Computed values

According to r2SCAN+rVV10, the reaction SbH* → Sb* + H* (decomposition of an adsorbed fragment; the group's H moves to a surface Ge atom that is bonded to its site) bridging neighbouring atoms of two dimers in one row (Si and Si) on otherwise adsorbate-free Si0.5Ge0.5(001) 2×1 surface, epitaxially strained to Si (−2.0%) (slab model with a 2.36 nm² lateral cell) (remark: one random arrangement of the alloy; the reference surface relaxed to a lower form) has a zero-point vibrational energy correction to the barrier height of -0.06 eV and a change in zero-point energy on reaction of 0.03 eV. According to DFT (r2SCAN), crystalline AlAs (F-43m) containing 6.25 Si_As impurities per hundred As sites (1.4×10²¹ cm⁻³) (regularly spaced neutral dopants, constrained to the pristine r2SCAN cell) (remark: not checked against measurements) has a Δ(E_V − E_F) due to SOC for the undoped host with rigid bands at the same hole concentration p of 0.087 eV.